{"formula": "free-standing (110) slab of tetragonal (P42/nmc) HfO2 with 6 cation layers", "case": "indexed with a = 3.6 Å, b = 3.6 Å, c = 5.2 Å, no adsorbates, symmetry imposed", "xc": "one-shot HSE06 on r2SCAN+rVV10 orbitals and geometries", "remark": "not checked against measurements; keeps its phase only while its symmetry is held; the k-mesh can miss a band edge", "two-surface average ionization energy (IE) [eV]": 8.28, "electron affinity χ (two-surface average) [eV]": 3.10, "calculated E_gap (counting any surface states) [eV]": 5.18}
{"formula": "substrate-free ZrO2 film with a thickness of 5 cation layers, cut parallel to the (111) plane of the polar Pca21 crystal", "case": "without surface passivation, polar axis along [001]", "xc": "one-shot HSE06 on r2SCAN+rVV10 orbitals and geometries", "remark": "this method missed its lab check; the k-mesh can miss a band edge", "ionisation potential from the bulk valence band maximum at the positively polarised face [eV]": 7.47, "bulk-based ionization potential (IP) of the negative polar face [eV]": 8.91}
{"formula": "substrate-free Hf0.5Zr0.5O2 film with a thickness of 12 cation layers, cut parallel to the (101) plane of the polar Pca21 crystal", "case": "polar axis along c, alternating Hf and Zr planes, 3 H2O adsorbed on each surface and 1 H⁺ transferred from the positive to the negative surface per 37 Å² cell", "xc": "one-shot HSE06 on r2SCAN+rVV10 orbitals and geometries", "remark": "not checked against measurements; some molecules are loosely bound and turn easily; sensitive to the arrangement of H; the k-mesh can miss a band edge", "ionization energy at the positive polar face [eV]": 6.29, "ionisation energy at the polarisation's negative face [eV]": 6.46, "electron affinity χ of the positively poled surface [eV]": 0.88, "P− surface electron affinity [eV]": 1.04, "calculated E_gap (counting any surface states) [eV]": 5.41}